First-principles data

At the r2SCAN level, Ba2AuP [Fm-3m] shows a lowest zone-center optical phonon frequency (negative if imaginary) of 63.48 1/cm, a directionally averaged lattice thermal conductivity κL at room temperature of 1.293 W/m-K and an orientation-averaged phonon thermal conductivity at room temperature for isotopically pure material of 1.295 W/m-K. At the TPSS level, Al₃PAs₂ [I-4m2, No. 119] ((001) biaxial strain, ε = -1%) shows an elastic strain energy of 1.691 meV atom⁻¹ and a mean in-plane stress σ∥ (positive = tensile) of -1.199 GPa.